First-principles data

## HgHfS3 (C2/m)
HSE results
theoretical direct band gap: 1.85 eV

## HfTe (P-6m2)
r²SCAN results
ρ_calc: 10.84 g/cm^3
decomposition energy (negative if stable): 42 meV atom⁻¹
cohesive energy: 5.08 eV atom⁻¹
density of states at the Fermi energy: 0.09 per eV per atom

## CHF (Amm2)
r2SCAN+D4 results
ΔE_f: -0.91 eV atom⁻¹

## ordered Sr0.5Ca0.5O2 (I4_1/amd)
HSE results
theoretical energy band gap: 4.68 eV

## Pt2AlTaO8 (Imm2)
a learned potential, at 300 K with vibrations, on a structure that the potential relaxed and DFT didn't results
vibrationally corrected equilibrium volume at 300 K (machine learning interatomic potential): 10.53 Å3/atom

## Rb2CeBr6 (Fm-3m)
r2SCAN+rVV10 results
ρ_calc: 4.13 g/cm^3
decomposition energy (negative if stable): 6 meV atom⁻¹
cohesive energy: 3.58 eV atom⁻¹

## CaGeTe2 (Pm)
r2SCAN+rVV10 results
ρ_calc: 5.00 g/cm^3
decomposition energy (negative if stable): 47 meV atom⁻¹
cohesive energy: 3.77 eV atom⁻¹

## K3P4F3 (P2/m)
r2SCAN with spin-orbit coupling results
E_inv (r2SCAN, negative for inverted bands): 1.22 eV

## ZrGe2O6 (P-31m)
HSE results
theoretical direct band gap: 5.54 eV

## Rb3TbF6 (R3)
r²SCAN results
ρ_calc: 4.10 g/cm^3
decomposition energy (negative if stable): 29 meV atom⁻¹

## PbCrO4 (I4_1/amd)
r2SCAN+rVV10 results
total magnetic moment per atom: 0.00 μB/atom

## TaAlB4 (P6/mmm)
r²SCAN results
ΔE_f: -0.38 eV atom⁻¹

## NbNi6Te2 (I4mm)
r2SCAN, for the best-conducting or the mean polarisation results
remark: above a zero of ε1 at 0.60 eV that is too damped to count
lowest plasmon excitation energy (polarization-averaged or polarized along the best-conducting direction): 17.26 eV

## Ca2CoMnO6 (R-3)
PBEsol, harmonic results
minimum PBEsol ω_opt at Γ (< 0 if imaginary): 60 cm-1
highest Γ-point phonon frequency without LO-TO splitting (PBEsol): 709 cm-1
lowest cell-doubling zone-boundary phonon frequency from PBEsol (imaginary frequencies given as negative): 76 cm-1
most negative phonon frequency (PBEsol, 0 if no imaginary modes): 0 cm-1
ω_max (PBEsol phonons): 709 cm-1
average phonon frequency (PBEsol): 332 cm-1

## Ti3AuO (Pm-3m)
r²SCAN results
ρ_calc: 8.46 g/cm^3
decomposition energy (negative if stable): -42 meV atom⁻¹
density of states at the Fermi energy: 0.68 per eV per atom

## K4BeSb2 (R-3m)
r2SCAN+rVV10 results
static relative permittivity: 7.4